Computed values

With LDA, we obtain for BaSnO3 with the perovskite structure (stress-free, space group I4/mcm, pseudocubic axes a ≤ b ≤ c) (remark: the same calculation in PBEsol on the r2SCAN+rVV10 structure missed its lab check; its symmetry isn't settled) an optical permittivity along a of 4.78, an optical permittivity along b of 4.78 and an optical permittivity along c of 4.78.

Calculations on the dissociation of an isolated TiH4 molecule into TiH3 and H⁻ upon capture of a free electron with PBE0-D3(BJ)//ωB97X-D3(BJ) (remark: not checked against measurements) yield a thermochemical threshold energy at 0 K of 1.61 eV.